low quartz (silicon dioxide), C_O-P_Si pair, total magnetic moment 1 μB for q = 0 and 0 μB for q = -1 by HISS (remark: such values missed their lab check) => Eem for electron capture at q = 0 (vertical, if radiative) 1.78 eV, vertical photoionization energy for electron emission from charge state -1 4.34 eV, vertical photoluminescence energy for hole capture at charge -1 4.64 eV, vertical valence-band-to-defect transition energy, initial charge 0 7.20 eV
CH3CH2OH(ads) → CH3CH2O(ads) + H(ads) on Mo(110) at a PF3 precoverage of 3.6 nm⁻², slab cell with a surface area of 1.12 nm² by r2SCAN+rVV10//rev-vdW-DF2 (remark: not checked against measurements) => surface reaction energy ΔE, each adsorbate in its own cell -1.60 eV